Calculated properties

cleavage of the Ge-H bond of GeH2(SiH3)-H (a cluster model of SiGe) by OH⁻ with N(CH3)4⁺ in aqueous solution, direct mechanism with no adduct intermediate, 3 additional explicit waters, preformed etchant complex at 1 mol/L | r²SCAN-D4/SMD//B3LYP-D4 (remark: this method missed its lab check; rough, as its top isn't a saddle; ωB97M-V's barriers for Ge and SiGe are far above those from measured etch rates) | free energy of activation ΔG_act (25 °C, max. rise from reactants or any prior minimum) 121.9 kJ mol⁻¹ | log10 of the per-bond transition state theory rate in s⁻¹ at 25 °C with 1 M preformed etchant complex -8.6
aqueous Si-Si bond cleavage of Si(OH)2-Si by water with H3PO4 assisting, ten-atom silicon cage capped with H, edge site, as on the (100) face (cluster model), with 3 extra explicit water molecules and 1 M etchant, via an associative route other than the lowest route identified | PBE0-D3(BJ)/SMD//B3LYP-D4 (remark: this method missed its lab check) | free energy of activation ΔG_act (25 °C, max. rise from reactants or any prior minimum) 89.3 kJ mol⁻¹
Si–F bond cleavage in Si(OH)3-F by OH⁻ in aqueous solution, associative path, 1 extra explicit water, 1 M etchant | ωB97M-V/C-PCM//B3LYP-D4 (remark: this method missed its lab check; with so few waters the barrier may be far off) | free energy of activation ΔG_act (25 °C, max. rise from reactants or any prior minimum) 40.1 kJ mol⁻¹ | log10 of the pseudo-first-order Eyring rate constant per bond in s⁻¹ at 25 °C and 1 mol/L etchant 5.8
the aqueous cleavage of the Si-N bond of Si(OH)3-NH2 (a cluster model of silicon nitride) by HF2⁻, 4 further explicit waters, etchant at 1 mol/L, associative path | DLPNO-CCSD(T)/CBS//B3LYP-D4 plus ωB97M-V/SMD solvation (remark: this method missed its lab check; ωB97M-V's Si-N barriers are far below those from measured etch rates) | free energy of activation ΔG_act (25 °C, max. rise from reactants or any prior minimum) 31.8 kJ mol⁻¹ | log10 of the pseudo-first-order Eyring rate constant per bond in s⁻¹ at 25 °C and 1 mol/L etchant 7.2
Si-O bond cleavage in SiF3-OSi(OH)3 by H2O(aq) aided by AcOH, with SiF3-OSi(OH)3 as a model cluster for SiO2, extra explicit waters: 3, etchant: 1 M, mechanism: associative | LC-ωPBE-D3(BJ)/SMD//B3LYP-D4 (remark: this method missed its lab check; a lower path may exist) | free energy of activation ΔG_act (25 °C, max. rise from reactants or any prior minimum) 34.8 kJ mol⁻¹ | log10 of the pseudo-first-order Eyring rate constant per bond in s⁻¹ at 25 °C and 1 mol/L etchant 6.7
the aqueous cleavage of the Si-Si bond of SiH3-SiH3 (a cluster model of silicon) by water, 4 further explicit waters, in pure water, associative path | ωB97M-V/SMD//B3LYP-D4 (remark: this method missed its lab check) | free energy of activation ΔG_act (25 °C, max. rise from reactants or any prior minimum) 127.1 kJ mol⁻¹ | per-bond log10 TST rate (rate in s⁻¹) in water alone at T = 25 °C -9.5
Si-Si bond-breaking attack of OH⁻(aq) on the SiH2(SiH3)-SiH3 cluster model of silicon, associative path, 1 extra explicit water, 1 M etchant | DLPNO-CCSD(T)/CBS//B3LYP-D4 plus ωB97M-V/SMD solvation (remark: this method missed its lab check; the vibrations don't confirm a saddle; with so few waters the barrier may be far off) | free energy of activation ΔG_act (25 °C, max. rise from reactants or any prior minimum) 38.5 kJ mol⁻¹ | log10 of the pseudo-first-order Eyring rate constant per bond in s⁻¹ at 25 °C and 1 mol/L etchant 6.0
Hf–N bond cleavage in HfF3-NH2 (a cluster model of an oxidized hafnium nitride surface) by H3PO4 in aqueous solution, extra explicit waters: 3, etchant: 1 M, path: new group binds to the metal first | ωB97M-V/SMD//B3LYP-D4 (remark: this method missed its lab check; the metal has fewer neighbors than in many solids, so may react far more easily than its film; the metal may hold too few waters; ωB97M-V's barriers on metals are below measured ones) | free energy of activation ΔG_act (25 °C, max. rise from reactants or any prior minimum) 48.5 kJ mol⁻¹ | log10 of the pseudo-first-order Eyring rate constant per bond in s⁻¹ at 25 °C and 1 mol/L etchant 4.3
aqueous cleavage of the Ti-N bond of Ti(NH2)3-NHTi(NH2)3 (a cluster model of a nitrogen-rich nitride of Ti) by HO2⁻ (keeping its O-O bond), extra explicit waters: 3, etchant: 1 M, path: new group binds to the metal first | PBE0-D3(BJ)/SMD//B3LYP-D4 (remark: this method missed its lab check; the metal has fewer neighbors than in many solids, so may react far more easily than its film; the metal may hold too few waters; ωB97M-V's barriers on metals are below measured ones; forms with a further bridge, which can be much lower, were left out) | free energy of activation ΔG_act (25 °C, max. rise from reactants or any prior minimum) 37.0 kJ mol⁻¹ | log10 of the pseudo-first-order Eyring rate constant per bond in s⁻¹ at 25 °C and 1 mol/L etchant 6.3
oxidation of the Si-C linkage of Si(OH)F2-CH2SiH3 (a SiC or SiCO cluster model) by H2SO5 in aqueous solution, 3 extra explicit H2O, preassociated etchant at 1 mol/L, multistep oxidation | ωB97M-V/C-PCM//B3LYP-D4 (remark: this method missed its lab check; probably too high, as this functional overestimates saddles with a long O-O bond) | free energy of activation ΔG_act (25 °C, max. rise from reactants or any prior minimum) 131.8 kJ mol⁻¹ | log10 of the per-bond transition state theory rate in s⁻¹ at 25 °C with 1 M preformed etchant complex -10.3
acid hydrolysis of the Ge–Si bond in the SiGe cluster model Ge(OH)3-SiH3 by aqueous H3O⁺, reactants plus 3 explicit H2O, etchant conc. 1 M, dissociative mechanism | ωB97M-V/C-PCM//B3LYP-D4 (remark: this method missed its lab check; probably too high, as the hydronium must stay beside the bond; ωB97M-V's barriers for Ge and SiGe are far above those from measured etch rates) | free energy of activation ΔG_act (25 °C, max. rise from reactants or any prior minimum) 229.7 kJ mol⁻¹ | log10 of the pseudo-first-order Eyring rate constant per bond in s⁻¹ at 25 °C and 1 mol/L etchant -27.4
the aqueous cleavage of the Sn-O bond of Sn(OH)3-OSn(OH)2CH3 (a cluster model of a tin-oxo resist) by acid hydrolysis with H3O⁺, 3 further explicit waters, etchant at 1 mol/L, hydrolysis | LC-ωPBE-D3(BJ)/SMD//B3LYP-D4 (remark: this method missed its lab check; the metal has fewer neighbors than in many solids, so may react far more easily than its film; the metal may hold too few waters; ωB97M-V's barriers on metals are below measured ones; forms with a further bridge, which can be much lower, were left out) | free energy of activation ΔG_act (25 °C, max. rise from reactants or any prior minimum) 30.3 kJ mol⁻¹ | log10 of the pseudo-first-order Eyring rate constant per bond in s⁻¹ at 25 °C and 1 mol/L etchant 7.5
the aqueous cleavage of the Sc-O bond of Sc(OH)2(H2O)-OSc(OH)2(H2O) (a cluster model of Sc2O3) by HF, 3 further explicit waters, etchant at 1 mol/L, a path on which the metal first binds the new group | PBE0-D3(BJ)/SMD//B3LYP-D4 (remark: this method missed its lab check; the metal has fewer neighbors than in many solids, so may react far more easily than its film; the metal may hold too few waters; ωB97M-V's barriers on metals are below measured ones; forms with a further bridge, which can be much lower, were left out) | free energy of activation ΔG_act (25 °C, max. rise from reactants or any prior minimum) 33.0 kJ mol⁻¹ | log10 of the pseudo-first-order Eyring rate constant per bond in s⁻¹ at 25 °C and 1 mol/L etchant 7.0
Si-O bond breaking by OH⁻(aq) in SiO2 modeled as a Si(OH)3-OSi(OSiH3)3 cluster, extra explicit waters: 3, etchant: 1 M, mechanism: associative | LC-ωPBE-D3(BJ)/SMD//B3LYP-D4 (remark: this method missed its lab check) | free energy of activation ΔG_act (25 °C, max. rise from reactants or any prior minimum) 54.5 kJ mol⁻¹ | log10 of the pseudo-first-order Eyring rate constant per bond in s⁻¹ at 25 °C and 1 mol/L etchant 3.2
aqueous-phase scission of the germanium–oxygen bond in Ge(OGeH3)(OH)2-OGeH3 (a molecular model for GeO2) by H3PO4, extra explicit waters: 3, etchant: 1 M, mechanism: associative | ωB97M-V/C-PCM//B3LYP-D4 (remark: this method missed its lab check) | free energy of activation ΔG_act (25 °C, max. rise from reactants or any prior minimum) 25.1 kJ mol⁻¹ | log10 of the pseudo-first-order Eyring rate constant per bond in s⁻¹ at 25 °C and 1 mol/L etchant 8.4
Si-Ge bond breaking by HF2⁻(aq) in SiGe modeled as a SiH2(GeH3)-GeH3 cluster, associative path, 1 extra explicit water, 1 M etchant | ωB97M-V/SMD//B3LYP-D4 (remark: this method missed its lab check; a lower path may exist; with so few waters the barrier may be far off; ωB97M-V's barriers for Ge and SiGe are far above those from measured etch rates) | free energy of activation ΔG_act (25 °C, max. rise from reactants or any prior minimum) 96.7 kJ mol⁻¹ | log10 of the pseudo-first-order Eyring rate constant per bond in s⁻¹ at 25 °C and 1 mol/L etchant -4.1 | decimal logarithm of the second-order Eyring rate coefficient per bond in dm³ mol⁻¹ s⁻¹ at 25 °C and infinite dilution -4.1
aqueous cleavage of the Si-O bond of Si(OH)2-O in the ring Si(OH)2O(SiH2O)2 (a cluster model of strained SiO2) by F⁻ with NH4⁺, associative mechanism, 3 additional explicit waters, preformed etchant complex at 1 mol/L | LC-ωPBE-D3(BJ)/SMD//B3LYP-D4 (remark: this method missed its lab check) | free energy of activation ΔG_act (25 °C, max. rise from reactants or any prior minimum) 54.0 kJ mol⁻¹ | log10 of the per-bond transition state theory rate in s⁻¹ at 25 °C with 1 M preformed etchant complex 3.3
oxidation of the Si-Si bond of SiH(SiH3)F-SiH3 (Si cluster model) by H2O2(aq) with F⁻(aq), 3 extra explicit H2O, preassociated etchant at 1 mol/L, multistep oxidation | DLPNO-CCSD(T)/CBS//B3LYP-D4 plus ωB97M-V/SMD solvation (remark: this method missed its lab check) | Gibbs free energy barrier at 25 °C (largest rise from the reactants or any preceding minimum, including off-path minima) 43.4 kJ mol⁻¹ | log10 of the per-bond transition state theory rate in s⁻¹ at 25 °C with 1 M preformed etchant complex 5.2
Si-O bond breaking by H2O in the water-solvated Si(OSiH3)(OH)2-OSiH3 cluster model of SiO2, 2 additional explicit water molecules, pure water, associative pathway, not the lowest one found | r²SCAN-D4/SMD//B3LYP-D4 (remark: this method missed its lab check) | free energy of activation ΔG_act (25 °C, max. rise from reactants or any prior minimum) 76.3 kJ mol⁻¹
Si-N bond cleavage in Si(NHSiH3)2F-NHSiH3 (silicon nitride cluster model) by CH3COOH in water, with 3 extra explicit water molecules and 1 M etchant, via an associative route other than the lowest route identified | r²SCAN-D4/SMD//B3LYP-D4 (remark: this method missed its lab check; ωB97M-V's Si-N barriers are far below those from measured etch rates) | free energy of activation ΔG_act (25 °C, max. rise from reactants or any prior minimum) 52.5 kJ mol⁻¹
reaction of aqueous HF2⁻ with Si(SiH3)3-Br (a cluster model of Si after halogen etching) that breaks the Si-Br bond, associative path, 1 extra explicit water, 1 M etchant | ωB97M-V/C-PCM//B3LYP-D4 (remark: this method missed its lab check; rough, as its top isn't a saddle; with so few waters the barrier may be far off) | free energy of activation ΔG_act (25 °C, max. rise from reactants or any prior minimum) 31.7 kJ mol⁻¹ | log10 of the pseudo-first-order Eyring rate constant per bond in s⁻¹ at 25 °C and 1 mol/L etchant 7.2
aqueous Si-Si bond cleavage of SiF2-Si by water with NH3 assisting, ten-atom silicon cage capped with H, edge site, as on the (100) face (cluster model), extra explicit waters: 3, etchant: 1 M, mechanism: associative | ωB97M-V/C-PCM//B3LYP-D4 (remark: this method missed its lab check) | free energy of activation ΔG_act (25 °C, max. rise from reactants or any prior minimum) 33.9 kJ mol⁻¹ | log10 of the pseudo-first-order Eyring rate constant per bond in s⁻¹ at 25 °C and 1 mol/L etchant 6.8
Ti-O bond breaking by H2O in the water-solvated TiF3-OTi(OH)3 cluster model of TiO2, pure-water hydrolysis, 3 explicit water molecules added | r²SCAN-D4/SMD//B3LYP-D4 (remark: this method missed its lab check; the metal has fewer neighbors than in many solids, so may react far more easily than its film; the metal may hold too few waters; ωB97M-V's barriers on metals are below measured ones; forms with a further bridge, which can be much lower, were left out) | free energy of activation ΔG_act (25 °C, max. rise from reactants or any prior minimum) 47.3 kJ mol⁻¹ | per-bond log10 TST rate (rate in s⁻¹) in water alone at T = 25 °C 4.5
oxidation by aqueous H2SO5 of the Si–Si bond in silicon modeled as a SiH2F–SiH3 cluster, 3 extra explicit H2O, preassociated etchant at 1 mol/L, multistep oxidation | ωB97M-V/C-PCM//B3LYP-D4 (remark: this method missed its lab check) | free energy of activation ΔG_act (25 °C, max. rise from reactants or any prior minimum) 103.6 kJ mol⁻¹ | log10 of the per-bond transition state theory rate in s⁻¹ at 25 °C with 1 M preformed etchant complex -5.4
attack of water on silicon (modeled by the Si(SiH3)(OH)2-H cluster), aided by NH3(aq), with rupture of the Si–H bond, extra explicit waters: 3, etchant: 1 M, mechanism: associative | LC-ωPBE-D3(BJ)/SMD//B3LYP-D4 (remark: this method missed its lab check) | free energy of activation ΔG_act (25 °C, max. rise from reactants or any prior minimum) 69.5 kJ mol⁻¹ | log10 of the pseudo-first-order Eyring rate constant per bond in s⁻¹ at 25 °C and 1 mol/L etchant 0.6
the aqueous cleavage of the Si-O bond of Si(CH3)2(OH)-OSi(OH)3 (a cluster model of a low-k organosilicate) by H2PO4⁻, 3 further explicit waters, etchant at 1 mol/L, associative path | LC-ωPBE-D3(BJ)/SMD//B3LYP-D4 (remark: this method missed its lab check; a lower path may exist) | free energy of activation ΔG_act (25 °C, max. rise from reactants or any prior minimum) 101.2 kJ mol⁻¹ | log10 of the pseudo-first-order Eyring rate constant per bond in s⁻¹ at 25 °C and 1 mol/L etchant -4.9
HF/H3O⁺-mediated cleavage of the Hf–N bond in aqueous solution (oxidised hafnium nitride surface modelled as a HfF3-NHHf(OH)3 cluster), reactants plus 3 explicit H2O, preformed etchant complex conc. 1 M, incoming group attaches to the metal first | LC-ωPBE-D3(BJ)/SMD//B3LYP-D4 (remark: this method missed its lab check; the metal has fewer neighbors than in many solids, so may react far more easily than its film; the metal may hold too few waters; ωB97M-V's barriers on metals are below measured ones; forms with a further bridge, which can be much lower, were left out) | free energy of activation ΔG_act (25 °C, max. rise from reactants or any prior minimum) 56.0 kJ mol⁻¹ | log10 of the per-bond transition state theory rate in s⁻¹ at 25 °C with 1 M preformed etchant complex 3.0
acid hydrolysis of the Ge–Si bond in the SiGe cluster model Ge(SiH3)3-SiH3 by aqueous H3O⁺, reactants plus 3 explicit H2O, etchant conc. 1 M, dissociative mechanism | ωB97M-V/C-PCM//B3LYP-D4 (remark: this method missed its lab check; ωB97M-V's barriers for Ge and SiGe are far above those from measured etch rates) | free energy of activation ΔG_act (25 °C, max. rise from reactants or any prior minimum) 208.1 kJ mol⁻¹ | log10 of the pseudo-first-order Eyring rate constant per bond in s⁻¹ at 25 °C and 1 mol/L etchant -23.7
the aqueous cleavage of the Si-O bond of Si(OSiH3)3-OH (a cluster model of SiO2) by water (helped by H2PO4⁻), 3 further explicit waters, etchant at 1 mol/L, associative path | r²SCAN-D4/SMD//B3LYP-D4 (remark: this method missed its lab check) | free energy of activation ΔG_act (25 °C, max. rise from reactants or any prior minimum) 54.0 kJ mol⁻¹ | log10 of the pseudo-first-order Eyring rate constant per bond in s⁻¹ at 25 °C and 1 mol/L etchant 3.3
Si–O bond cleavage in SiF3-OGa(OH)2(H2O) (gallium silicate cluster model) by HF with H3O⁺ in aqueous solution, associative mechanism, 3 additional explicit waters, preformed etchant complex at 1 mol/L | LC-ωPBE-D3(BJ)/SMD//B3LYP-D4 (remark: this method missed its lab check; the metal has fewer neighbors than in many solids, so may react far more easily than its film; the metal may hold too few waters; forms with a further bridge, which can be much lower, were left out) | free energy of activation ΔG_act (25 °C, max. rise from reactants or any prior minimum) 46.6 kJ mol⁻¹ | log10 of the per-bond transition state theory rate in s⁻¹ at 25 °C with 1 M preformed etchant complex 4.6
Si–O bond scission in Si(CH3)F2-OSiH3, a molecular model of low-k organosilicate glass, via acidic hydrolysis with H3O⁺ in water, extra explicit waters: 3, etchant: 1 M, mechanism: associative | LC-ωPBE-D3(BJ)/SMD//B3LYP-D4 (remark: this method missed its lab check; probably too high, as the hydronium must stay beside the bond) | free energy of activation ΔG_act (25 °C, max. rise from reactants or any prior minimum) 96.2 kJ mol⁻¹ | log10 of the pseudo-first-order Eyring rate constant per bond in s⁻¹ at 25 °C and 1 mol/L etchant -4.1
aqueous HF etching of the Si–O bond of Si(OH)3-OC2H5 (cluster model of deposited SiO2), with 3 extra explicit water molecules and 1 M etchant, via an associative route other than the lowest route identified | ωB97M-V/SMD//B3LYP-D4 (remark: this method missed its lab check) | free energy of activation ΔG_act (25 °C, max. rise from reactants or any prior minimum) 65.8 kJ mol⁻¹